| compound | symmetry | functional | result |
|---|---|---|---|
| Mg₅Ga | Amm2, No. 38 | r²SCAN | Mg–Ga nearest-neighbor distance 2.99 angstrom; smallest magnesium–magnesium separation d_min 3.02 angstrom |
| Ba₅LaTe₆ | C2/m, No. 12 | r²SCAN+rVV10 | La–Te nearest-neighbor distance 3.30 angstrom; Ba–Te nearest-neighbor distance 3.45 angstrom |
| Sr₂BiInSe₅ | Cmc2₁, No. 36 | r²SCAN+rVV10 | In–Se nearest-neighbor distance 2.53 angstrom; Bi–Se nearest-neighbor distance 2.74 angstrom; Sr–Se nearest-neighbor distance 3.15 angstrom |
| NbNiCu | Imm2, No. 44 | r²SCAN | Nb–Cu nearest-neighbor distance 2.59 angstrom; Ni–Cu nearest-neighbor distance 2.59 angstrom |
| cubic GdCu₅ | - | r²SCAN | smallest copper–copper separation d_min 2.45 angstrom; Gd–Cu nearest-neighbor distance 2.91 angstrom |
| MnPd₄Cu₄ | I4/mmm, No. 139 | r²SCAN | Mn–Pd nearest-neighbor distance 2.56 angstrom; Pd–Cu nearest-neighbor distance 2.63 angstrom |
| CaMgAgAu | F-43m, No. 216 | r²SCAN | Ca–Au nearest-neighbor distance 3.01 angstrom; Mg–Ag nearest-neighbor distance 3.01 angstrom |
| Ta2MoRh | P4/mmm | r²SCAN | Ta–Mo nearest-neighbor distance 2.75 angstrom; Ta–Rh nearest-neighbor distance 2.78 angstrom |
| SrLaMg2Co | P4/mmm | r²SCAN | La–Co nearest-neighbor distance 2.49 angstrom; Mg–Co nearest-neighbor distance 2.67 angstrom; Sr–Mg nearest-neighbor distance 3.65 angstrom |
| GaPaF₆ | Fm-3m, No. 225 | r²SCAN | Pa–F nearest-neighbor distance 2.10 angstrom; Ga–F nearest-neighbor distance 2.58 angstrom |
| Lu₂Ru₃Si₅ | P4/mnc, No. 128 | r²SCAN | Ru–Si nearest-neighbor distance 2.38 angstrom; Lu–Si nearest-neighbor distance 2.78 angstrom |
| RbPmTe2 | R-3m | r²SCAN+rVV10 | Pm–Te nearest-neighbor distance 3.17 angstrom; Rb–Te nearest-neighbor distance 3.62 angstrom |